[HSE06 with spin–orbit coupling] half-Heusler IrHfSb, hole transport: highest power factor normalised by the relaxation time at 300 K = 6.8 ×10¹⁰ W/(m K² s), highest power factor normalised by the relaxation time at 600 K = 22 ×10¹⁰ W/(m K² s), highest power factor normalised by the relaxation time at 900 K = 49 ×10¹⁰ W/(m K² s)
[r2SCAN+U and HSE06] MnBi2YO6 (space group No. 1): maximum TSM electromechanical coupling k² = 16.4 %, maximum effective transverse piezoelectric coefficient e31,f = 3.04 C/m², maximum energy harvesting figure of merit = 21.2 GPa